DFT results

LDA gives Hf1 Li1 Pt1 Tl1 [F-43m] a hole mass (harmonic mean over directions) of 0.506 m_e.
LDA predicts that perovskite potassium zinc fluoride (remark: doubtful) has a hole mass (harmonic mean over directions) of 1.044 m_e.
GGA-PBEsol predicts that As1 Ga3 In3 P5 [P3m1] (remark: doubtful: the gap is so narrow that the bands may be inverted) has a hole mass (harmonic mean over directions) of 0.140 m_e.
AM05 predicts that NaCuHgSnS4 [I-4] (remark: doubtful: the gap is so narrow that the bands may be inverted) has a hole mass (harmonic mean over directions) of 0.248 m_e.
GGA-PBEsol gives MgBi4O8 [P-1] a hole mass (harmonic mean over directions) of 1.157 m_e, a shear modulus (Hill average) of 41.78 GPa, a Young's modulus (Hill average) of 108.0 GPa, a Poisson's ratio (Hill average) of 0.293 and a longitudinal speed of sound in a polycrystal of 4.133 km/s.
r²SCAN+rVV10+SOC gives Br6 Ge1 Na2 Sr1 [R3] (remark: doubtful) a hole mass (harmonic mean over directions) of 2.469 m_e.
vdW-DF2 gives AcSBr [P4/nmm] (remark: doubtful) a hole mass (harmonic mean over directions) of 1.012 m_e.
r²SCAN predicts that Bi1 Br1 I5 In1 K2 [P1] has a hole mass (harmonic mean over directions) of 0.281 m_e, a highest zone-centre vibration of the computed cell of 117.3 cm⁻¹ and an energy of mixing from K2InBiBr6 and K2InBiI6 in the R3 structure of 1.560 meV/atom.
mBJ predicts that Cd1 Cs1 P1 [P4/nmm] (remark: doubtful) has a hole mass (harmonic mean over directions) of 0.691 m_e.
LDA gives Al1 In2 N4 Sc1 [R-3m] a hole mass (harmonic mean over directions) of 0.575 m_e.
LDA+U predicts that LiAg3HfSe4 [P-43m] has a hole mass (harmonic mean over directions) of 0.536 m_e, a shear modulus (Hill average) of 15.68 GPa, a Young's modulus (Hill average) of 41.59 GPa, an elastic constant C11 of 69.52 GPa and an elastic constant C12 of 25.14 GPa.
r²SCAN+D3(BJ)+SOC gives Al2 As1 Cu1 S2 [I-4m2] a hole mass (harmonic mean over directions) of 0.583 m_e.
LDA predicts that Zn7SeTe6 [R3m] has a hole mass (harmonic mean over directions) of 0.197 m_e.
LDA gives Cu1 In1 Mg1 S4 Zn1 [I-4] a hole mass (harmonic mean over directions) of 0.403 m_e, a shear modulus (Hill average) of 26.81 GPa, a Young's modulus (Hill average) of 72.17 GPa, a highest zone-centre vibration of the computed cell of 361.1 cm⁻¹, an energy of mixing from Mg2CuInS4 and Zn2CuInS4 in the I-42m structure of 0.798 meV/atom and a Poisson's ratio (Hill average) of 0.346.
r²SCAN predicts that Ba3 La2 O9 Y2 [R3] has a hole mass (harmonic mean over directions) of 1.366 m_e, a highest zone-centre vibration of the computed cell of 628.0 cm⁻¹ and an energy of mixing from Ba3Y4O9 and Ba3La4O9 in the R3 structure of -5.575 meV/atom.
LDA predicts that Cl2 F2 La2 Se1 [R-3m] has a hole mass (harmonic mean over directions) of 0.923 m_e.